DFT results

crystal & space group & system & theory & remark & average electron effective mass [m₀] & measured \\
\hline
ZrSi2GeO8 & Cm & - & r2SCAN & - & 0.60 & - \\
dicalcium aluminate (Ca$_{2}$Al$_{2}$O$_{5}$) & Immm, no. 71 & on the lattice of Sr2Al2O5 & r2SCAN & - & 0.50 & - \\
MgAg2MnO4 & P2/m & - & r2SCAN & - & 0.77 & - \\
K$_{2}$SrPbSn$_{2}$O$_{7}$ & P3, no. 143 & - & r2SCAN & - & 0.85 & - \\
Cd$_{2}$PtO$_{4}$ & Cmmm, no. 65 & - & r2SCAN & - & 0.29 & - \\
ordered BaAl$_{0.5}$Ga$_{0.5}$SnH & P3m1, no. 156 & +2.25% uniaxial strain along [0001] & GLLB-SC & - & 0.06 & - \\
boron antimonide (BSb) & P4$_{2}$/mnm, no. 136 & - & PBEsol+D3(BJ) & - & 0.35 & - \\
aluminum monoxide (AlO) & Imm2, no. 44 & -1% biaxial strain in the (010) plane & TASK & doubtful & 0.61 & - \\
C7H4BrNS & P21 & - & MS1 & - & 2.70 & - \\
Li$_{12}$As$_{2}$BiP & Imm2, no. 44 & - & AK13 & - & 0.37 & - \\
MgSc2SiO6 & R-3 & - & r2SCAN & - & 1.89 & - \\
chalcopyrite copper gallium telluride & - & +3% uniaxial strain along [100] & optB88-vdW & doubtful: the gap is so narrow that the bands may be inverted & 0.04 & - \\
C6H9N3S2 & P21 & -2.4% biaxial strain in the (001) plane & rVV10 & doubtful: the cell isn't fully relaxed & 2.10 & - \\
BaCaBiBr & R-3m, no. 166 & - & r2SCAN & - & 0.67 & - \\
ordered Cd$_{0.75}$Mg$_{0.25}$S$_{0.5}$Te$_{0.5}$ & Pmm2, no. 25 & -1.6% biaxial strain in the (100) plane & MS2 & - & 0.14 & - \\
strontium titanate (SrTiO$_{3}$) & P4mm, no. 99 & on the lattice of BaTiO3 & GLLB-SC & doubtful & 0.86 & SrTiO3 (phase not stated): electron mass 5 m_e (1.4e+20 carriers per cm³, 0.3 to 4 K, density-of-states, all ellipsoids, n-type, electronic heat capacity) \\